Computed values

Compound, Case, Theory, Remark, Result
elementary step CH3CH2I(ad) → CH2CH2I(ad) + H(ad) on acac-modified Ir(111) (ligand density 3.1 nm⁻²), "1.61 nm² cell, acac: acetylacetonate", optB88-vdW//rev-vdW-DF2, "the same calculation in rev-vdW-DF2 missed its lab check on clean surfaces' barriers; the layer rearranges into a higher form than its reference, and a lower one may exist; an adsorbed state may be short-lived; the layer rearranges into a lower form than its reference; the layer has a lower arrangement that the search missed; the barrier may be too high, as the path starts above the reactants' lowest state; the search may have missed a lower arrangement of the layer", reverse activation barrier from the separately adsorbed products 1.39 eV
Cl–H bond scission in adsorbed HCl on Mo(321) with a Cl precoverage of 7.2 × 10^14 cm⁻², 1.11 nm² cell, RPBE//rev-vdW-DF2, the saddle has no imaginary mode on a rigid slab; the saddle is mainly another motion than the bond's breaking, reverse activation barrier from the separately adsorbed products 1.65 eV
"surface reaction SiH3Cl* → SiH3* + Cl* on NiSi (111), Ni/Si-terminated, carrying 1.9 Cp per nm² beforehand", 1.54 nm² cell, RPBE//rev-vdW-DF2, -, reverse activation barrier from the separately adsorbed products 1.67 eV; energy of the transition state relative to the gas-phase reactant 0.47 eV
reaction MoO2Cl2* + Si* → MoO2Cl* + SiCl* on Si-terminated Mo3Si(110) precovered with 11.8 O per nm², 1.35 nm² cell, optB88-vdW//rev-vdW-DF2, "the same calculation in rev-vdW-DF2 missed its lab check on clean surfaces' barriers; the surface itself rearranges; the layer rearranges into a higher form than its reference, and a lower one may exist; an adsorbed state may be short-lived; the layer has a lower arrangement that the search missed; the barrier may be too high, as the path starts above the reactants' lowest state", reverse activation barrier from the separately adsorbed products 4.56 eV
reaction SiF* → F* + Si* on Si-terminated tetragonal WSi2(112) precovered with 4.8 Cl per nm², 1.24 nm² cell, RPBE//rev-vdW-DF2, "the surface itself rearranges; the layer rearranges into a higher form than its reference, and a lower one may exist", reverse activation barrier from the separately adsorbed products 1.14 eV
the reaction SiH3CH3* → CH3* + SiH3* on Si-terminated PtSi(011) (axes b < a < c) precovered with 3.8 CH3 per nm², 1.58 nm² cell, RPBE//rev-vdW-DF2, -, reverse activation barrier from the separately adsorbed products 2.75 eV; energy of the transition state relative to the gas-phase reactant 1.85 eV
"dissociation of adsorbed HCOOH into CHOH* and O* on Ru(0001) bearing 1.3 2,4-dimethylpentadienyl per nm²", "1.59 nm² cell, dmpd: 2,4-dimethylpentadienyl", optB88-vdW//rev-vdW-DF2, the same calculation in rev-vdW-DF2 missed its lab check on clean surfaces' barriers; an adsorbed state may be short-lived, reverse activation barrier from the separately adsorbed products 0.98 eV
dissociation of adsorbed Si2H6 into adsorbed SiH3SiH2 and H on Co/Si-terminated CoSi(100) with 8.5 preadsorbed Cl atoms per nm², 1.17 nm² cell, optB88-vdW//rev-vdW-DF2, "the same calculation in rev-vdW-DF2 missed its lab check on clean surfaces' barriers; the surface itself rearranges; the layer rearranges into a higher form than its reference, and a lower one may exist", reverse activation barrier from the separately adsorbed products 0.32 eV
decomposition of SiH3CH3* to CH3* + SiH3* on Si-terminated TaSi2(10-12) with an overlayer of 11.8 Si atoms nm⁻², 1.53 nm² cell, RPBE//rev-vdW-DF2, -, reverse activation barrier from the separately adsorbed products 2.80 eV; energy of the transition state relative to the gas-phase reactant 1.76 eV
the reaction SiH2Cl2* → SiHCl2* + H* on Ni-terminated δ-Ni2Si(100) (axes b < a < c) precovered with 2.9 PF3 per nm², 1.05 nm² cell, rev-vdW-DF2, "this method missed its lab check on clean surfaces' barriers; the layer rearranges into a higher form than its reference, and a lower one may exist", "reverse activation barrier from the separately adsorbed products 0.45 eV; energy of the transition state relative to the gas-phase reactant -1.45 eV; energy of the transition state less that on the clean surface, both relative to the gas 0.35 eV"
H2* → 2 H* on Cp-precovered Rh(211) (2.2 Cp/nm²), 1.78 nm² cell, RPBE//rev-vdW-DF2, "the layer rearranges into a higher form than its reference, and a lower one may exist", reverse activation barrier from the separately adsorbed products 1.50 eV; energy of the transition state relative to the gas-phase reactant 0.88 eV